Calculated properties

tetragonal LuCu2Si2(100) surface (space group I4/mmm), 7.7 Å thick film
functional: r2SCAN-L
remark: doubtful
DOS near E_F (about ±0.2 eV): 0.455 states/eV per atom

tetragonal MgZr3N4(100) surface (space group I4/mmm), 4.5 Å thick film
functional: r2SCAN
remark: doubtful
DOS near E_F (about ±0.2 eV): 0.356 states/eV per atom

tetragonal AgCu5Zn4(101) surface (space group P4/mmm), 11.4 Å thick film
functional: HSE12s
remark: doubtful: the k-mesh, or the interpolation on it, may be too coarse
DOS near E_F (about ±0.2 eV): 0.242 states/eV per atom

orthorhombic Y2NiGe6(010) surface (space group Amm2), 7.9 Å thick film
functional: HSE06
remark: doubtful
DOS near E_F (about ±0.2 eV): 0.328 states/eV per atom

tetragonal Au2Zn2In (space group P4/mbm)
functional: HISS+SOC
DOS near E_F (about ±0.2 eV): 0.207 states/eV per atom

Nb2MoGa2 (space group P4/mbm)
functional: HSE06
DOS near E_F (about ±0.2 eV): 0.245 states/eV per atom

tetragonal Ti3Fe4Ga (space group P4/mmm)
functional: PBEsol
DOS near E_F (about ±0.2 eV): 0.614 states/eV per atom
polycrystalline shear modulus in the Voigt-Reuss-Hill approximation: 102.0 GPa
VRH Young's modulus: 263.3 GPa
C11: 381.5 GPa
C12: 125.5 GPa
C13: 120.6 GPa

Mn3Fe, (0001)-cut slab, thickness ≈ 12 Å, indexed as {0001} in the underlying hexagonal cell
functional: r2SCAN
DOS near E_F (about ±0.2 eV): 0.948 states/eV per atom